Computed values

At the r²SCAN level, Ge2 Mg1 O6 Zn1 (C2/c) (remark: doubtful) shows a hole mass (harmonic mean over directions) of 2.622 m_e.

According to PBE+D3(BJ), Sn3Se5S (R3) has a hole mass (harmonic mean over directions) of 0.573 m_e.

At the GGA-PBEsol level, Na3MnCPO7 (P21/m) (remark: doubtful) shows a hole mass (harmonic mean over directions) of 1.944 m_e.

At the r²SCAN+rVV10 level, a sheet of BiSbSeTe2 (R3m) (1 layer) shows a hole mass (harmonic mean over directions) of 0.533 m_e.

According to r²SCAN, Cu3 S1 Se3 Ta1 (R3m) has a hole mass (harmonic mean over directions) of 0.653 m_e and an energy of mixing from Cu3TaS4 and Cu3TaSe4 in the P-43m structure of -2.164 meV/atom.

According to non-SCC DFTB+LJ (tight binding), a 2D form of B1 N1 (Fmm2) (3-layer) has a hole mass (harmonic mean over directions) of 0.655 m_e.

At the r²SCAN level, La2HfTiO7 (Imma) (remark: doubtful) shows a hole mass (harmonic mean over directions) of 0.671 m_e.

According to rev-vdW-DF2, a 2D form of B2 O3 (R-3c) (1-layer) has a hole mass (harmonic mean over directions) of 1.271 m_e.

According to GGA-PBEsol, ScGa3O6 (R3) has a hole mass (harmonic mean over directions) of 1.843 m_e and an energy of mixing from Sc2O3 and Ga2O3 in the R-3c structure of 24.19 meV/atom.

At the rev-vdW-DF2 level, a 2D form of epsilon-MoO<sub>3</sub> (1-layer) shows a hole mass (harmonic mean over directions) of 1.191 m_e.

At the mBJ level, Al1 Ga6 In4 N12 Sc1 (Cm) (remark: doubtful) shows a hole mass (harmonic mean over directions) of 0.600 m_e.

According to DFT-LDA, Al4 N6 Sc1 Y1 (Cm) has a hole mass (harmonic mean over directions) of 0.474 m_e.

At the GGA-PBEsol level, Cl4 Cs2 Hg1 (P2<sub>1</sub>) (remark: doubtful) shows a hole mass (harmonic mean over directions) of 1.380 m_e.

According to GGA-PBEsol, Al1 As2 Ga2 P1 (Imm2) has a hole mass (harmonic mean over directions) of 0.149 m_e.

At the r²SCAN+D3(BJ) level, ZnSnAsP (Cc) shows a hole mass (harmonic mean over directions) of 0.156 m_e.

At the r²SCAN level, InGaSeTe (R3m) shows a hole mass (harmonic mean over directions) of 0.232 m_e.

At the optB88-vdW level, Bi2Sb2SeSTe4 (Cm) shows a hole mass (harmonic mean over directions) of 0.094 m_e.

According to GGA-PBEsol, Ge1 O5 W1 (Cm) (remark: doubtful) has a hole mass (harmonic mean over directions) of 3.108 m_e.

At the MS2 level, S1 Se1 Sn1 Zn1 (R3m) shows a hole mass (harmonic mean over directions) of 0.422 m_e.

At the GGA-PBEsol level, S2 Se2 Te1 Zn5 (Imm2) (remark: doubtful) shows a hole mass (harmonic mean over directions) of 0.276 m_e.

At the GGA-PBE level, Al1 Ga3 In2 N6 (Cm) shows a hole mass (harmonic mean over directions) of 0.340 m_e and an energy of mixing from AlIn5N6 and AlGa5N6 in the P31m structure of 45.97 meV/atom.

At the rev-vdW-DF2 level, a sheet of monoclinic GeP (C2/m) (1 layer) shows a hole mass (harmonic mean over directions) of 0.505 m_e.

According to DFT-LDA, Sc2Ge2Se2S3 (P3m1) has a hole mass (harmonic mean over directions) of 0.553 m_e.

At the optB88-vdW level, Mo2 S2 Se4 W1 (Cm) shows a hole mass (harmonic mean over directions) of 0.833 m_e.

According to PBE+U, Ag1 Cu1 Na6 O4 (R-3) (remark: doubtful) has a hole mass (harmonic mean over directions) of 2.886 m_e.

At the MS2 level, Au1 Br1 I2 Rb1 (P-1) shows a hole mass (harmonic mean over directions) of 0.163 m_e.

At the DFT-LDA level, Ca1 Mg2 O8 Sr1 (P-1) shows a hole mass (harmonic mean over directions) of 1.373 m_e.

At the PBE+D3(BJ) level, a 2D form of As2 Te3 (C2/m) (4-layer) (remark: doubtful) shows a hole mass (harmonic mean over directions) of 0.697 m_e.

According to DFT-LDA, a 2D form of F6 Sn1 Zr1 (P2/c) (2-layer) has a hole mass (harmonic mean over directions) of 2.215 m_e.

According to TASK, Ni1 Pt3 Si4 Ti4 (P-43m) has a hole mass (harmonic mean over directions) of 0.722 m_e.

At the mBJ level, Cd4 S2 Se1 Te1 (Pm) shows a hole mass (harmonic mean over directions) of 0.459 m_e.

According to GGA-PBE, Ga1 In1 O3 (R3c) has a hole mass (harmonic mean over directions) of 1.579 m_e, a highest zone-centre vibration of the computed cell of 603.5 cm⁻¹ and an energy of mixing from In2O3 and Ga2O3 in the R-3c structure of 23.30 meV/atom.